Simulation summary

| crystal | symmetry | system | theory | result |
|---|---|---|---|---|
| Nb2Tc | I4/mmm | - | r²SCAN | modulus of rigidity (G) 100 GPa; modulus of elasticity 261 GPa |
| SrHgSn | P63mc | - | r2SCAN+rVV10 | modulus of rigidity (G) 28 GPa; modulus of elasticity 70 GPa |
| Na11BiSn4O16 | P2 | - | r2SCAN+rVV10 | D_calc 5.11 g/cm3; energy relative to the most stable decomposition products 31 meV per atom; cohesive energy of the solid 4.17 eV per atom |
| MnZrSe3 | P4/nmm | - | r2SCAN+rVV10 | D_calc 5.46 g/cm3; energy relative to the most stable decomposition products 247 meV per atom; cohesive energy of the solid 4.58 eV per atom; DOS at EF 0.41 per eV per atom |
| MgNb4FeGa18 | Cmmm | - | r²SCAN | compression modulus 113 GPa |
| LaYTiO5 | P21/c | - | r²SCAN | calculated minimum direct band gap 3.33 eV |
| Zr3Se5 | P-1 | no spin | r2SCAN+rVV10 | V/N 24 Å3/atom |
| silver selenate (Ag2SeO4) | Pnma | - | r²SCAN | D_calc 5.93 g/cm3; energy relative to the most stable decomposition products 20 meV per atom; cohesive energy of the solid 3.32 eV per atom |
| Zr4Fe7Co | P-3m1 | - | r²SCAN | E_f -0.2 eV per atom |
| Hf6Nb2Mn11 | P-6m2 | double counting: fixed, bands: r2scan, kelvin: 600 | r2SCAN+DMFT at 600 K with a fixed double counting | magnetic-ion character at the poorer band edge in DMFT, set to 0 if gapless or if a wide band determines the gap 0.00 % |
| Ra4BaThNb2O12 | C2/m | no spin | HSE06 | D_calc 8.02 g/cm3 |
| BaZr2F10 | C2/c | - | r²SCAN | compression modulus 39 GPa |